Calculated properties

LDA gives rhombohedral BaCuZn₂ [R3m, rhombohedral] (remark: doubtful: it includes the strain energy of another functional's geometry) a ΔE (vs. Cmcm phase) of 10.98 meV per atom.